Simulation summary

The reaction C=C + HCl → C(Cl)-CH of one molecule with one C=C bond in C$_{96}$H$_{54}$ model of a-C:H at 36 at% H (lowest obtained in a survey of bonds of the same type) was studied in r2SCAN+rVV10 (remark: this method missed its lab check on reaction energies; the glass is a bond-switching model), where its E(product) − E(empty glass) − E(free molecule) equals -1.66 eV.
The reaction Hf-O + H2 → Hf-H + H-O of one molecule with one Hf-O bond in Hf$_{2}$Si$_{2}$O$_{5}$N$_{2}$ glass (at one representative 2.17 Å Hf–O bond, attacked Hf coordinated by 6 O and 1 N, leaving O by 1 Si and 2 Hf at 98° and 121° to that bond) was studied in PBE0-D3(BJ) on r2SCAN+rVV10 geometries (remark: the same calculation in r2SCAN+rVV10 missed its lab check on reaction energies; a learned potential made the glass; other bonds change too; the search is unsure in glasses with a metal; the attacked bond doesn't fully break), where its E(product) − E(empty glass) − E(free molecule) equals 1.57 eV.
the reaction HCHO* → HCO* + H* on Ru(0001) precovered with 5.9 Cl per nm² (1.02 nm² cell) was studied in rev-vdW-DF2 (remark: not checked against measurements), where its reaction energy relative to isolated adsorbed species, without coadsorbate interactions equals -0.56 eV.
the reaction Al(Me-amd)I2* → Al(Me-amd)I* + I* on Al-terminated NiAl(100) (Me-amd: N,N'-dimethylacetamidinate) was studied in rev-vdW-DF2 (remark: this method puts whole depositions too far uphill; a bond is so stretched that an adsorbate may be little more than its pieces), where its reaction energy relative to isolated adsorbed species, without coadsorbate interactions equals -0.28 eV.
Within optB88-vdW//rev-vdW-DF2, the reaction Si$_{3}$H$_{8}$* → SiH$_{3}$SiH$_{2}$SiH$_{2}$* + H* on Ni/Si-terminated NiSi(111) precovered with 1.9 (EtCp) per nm² (supercell area of 1.54 nm²) (remark: not checked against measurements) is found to have a reaction energy relative to isolated adsorbed species, without coadsorbate interactions of -1.36 eV.
The reaction Si-Si + H2 → Si-H + H-Si of one molecule with one Si-Si bond in amorphous SiO_x (x = 1.5) in a supercell of composition Si$_{44}$O$_{66}$ (one bond selected for low TS energy, r = 2.36 Å, CN(attacked Si) = 2 O + 2 Si, CN(leaving Si) = 2 O + 2 Si, angles to the bond at the leaving atom 97°, 115° and 117°) was studied in PBE0-D3(BJ) on r2SCAN+rVV10 geometries (remark: the same calculation in r2SCAN+rVV10 missed its lab check on reaction energies; the glass is a bond-switching model), where its E(product) − E(empty glass) − E(free molecule) equals 0.51 eV.
the reaction Ni(CH3N(CH3)CH2C(CH3)O)* → Ni* + CH3N(CH3)CH2C(CH3)O* on Al-terminated Ni2Al3(10-11) was studied in RPBE//rev-vdW-DF2 (remark: this method puts whole depositions too far uphill), where its reaction energy relative to isolated adsorbed species, without coadsorbate interactions equals -0.24 eV.
The reaction Si-C + HBr → Si-Br + H-C of one molecule with one Si-C bond in amorphous silicon oxycarbide with 9% C and no H (modelled as Si42C10O64) (at one 1.89 Å bond picked as typical, with the attacked Si bonded to 3 O and 1 C, and the leaving C to 4 Si at angles of 107°, 114° and 117° to the bond) was studied in r2SCAN+rVV10 (remark: this method missed its lab check on reaction energies; the glass is a bond-switching model; the molecule splits at another bond first), where its E(product) − E(empty glass) − E(free molecule) equals 2.31 eV.
Within HSE06-D3(BJ)//r2SCAN+rVV10 with a CCSD(T) cluster correction, the reaction O-SiH3* + OH → O-SiH2(OH)* + H (ligand's substitution by a radical; following O-H* + SiH3(NiPr2) → O-SiH3* + HNiPr2; the grafted Si is bonded to one O of the surface) on α-cristobalite SiO2(101) with 4.9 single silanols per nm² (1.63 nm² cell) (remark: not checked against measurements) is found to have an overall reaction energy ΔE (isolated reactants → isolated products) of -2.01 eV, a reaction energy ΔE from non-interacting reactants to adsorbed products, desorption not included of -2.05 eV and a desorption energy of the gas-phase product of 0.04 eV.
Within rev-vdW-DF2//r2SCAN+rVV10, the reaction N-H* + Sn(NMe2)4 → N-Sn(NMe2)3* + HNMe2 (first ligand exchange) on TiN(111), with a full layer of NH in the places of the next N (0.93 nm² cell) (remark: not checked against measurements) is found to have a reaction energy ΔE, separated reactants → separated products of -0.91 eV, a product-complex energy relative to the separated reactants (products adsorbed, not yet desorbed) of -1.27 eV and a desorption energy of the gaseous product of 0.36 eV.
the reaction Rh(hfac)(CO)2* + H* → Rh(CO)2* + Hhfac* on Rh(211) (Hhfac: hexafluoroacetylacetone (enol), hfac: hexafluoroacetylacetonate) was studied in rev-vdW-DF2 (remark: this method puts whole depositions too far uphill), where its reaction energy relative to isolated adsorbed species, without coadsorbate interactions equals -0.34 eV.
Within HSE06-D3(BJ)//r2SCAN+rVV10, the etch step H(g) → H (on the site's neighbour Si), with the surface's Si-Si parted (the first reaction of H• near the Ge-Si back bond of (*Ge)(*Si)(*SiH)GeH) on (100) surface of Si$_{0.5}$Ge$_{0.5}$ in the 2×1 reconstruction with one H at each end of every dimer (near the site: one Si that starts bonded to Si at 2.34, Si at 2.36, Si at 2.39 and Ge at 2.40 Å, 1.22 nm² cell) (remark: not checked against measurements; one random arrangement of the alloy) is found to have a reaction energy from separated reactants to product of -0.95 eV.